DFT results

At the M06-SX level, SiTe [Cmc2₁] shows a calculated Eg (direct) of 1.203 eV.

According to WC, La₂SSeH₂ [P3̄m1] has a directionally averaged hole effective mass (harmonic mean) of 0.998 mₑ.

At the LDA level, KRbI₂O₆ [Pm] shows a calculated Eg of 2.51 eV.

According to PBEsol, Zr2As [I4/mmm] (at 16 GPa) has a mean atomic volume of 17.3 Å³ per atom.

At the PBEsol level, MgZnHfO₄ [Imma] shows a Debye temperature ΘD from the average sound velocity of 479.0 K.

At the OFR2 level, MgHg₃S₄ [P3m1] (strained +2.25% in shear between [11̄00] and [0001]) shows an E_strain of 0.500 meV/atom and a shear stress component of 0.283 GPa.

At the r2SCAN level, MoTi₃C₂Si₂ [Pmm2] shows a calculated Eg of 0.00 eV.

At the r2SCAN+D3(BJ) level, Hf₂PtSe₃Te₃ [Cm] (uniaxial strain ∥ [010]: -1%) shows an a of 14.58 Å, a unit-cell parameter b of 3.831 Å, a c-axis lattice parameter of 9.019 Å, a mass density of 8.096 g/cm3, a mean nearest-neighbor separation of 2.648 Å and a minimum first-shell distance around Te of 2.691 Å.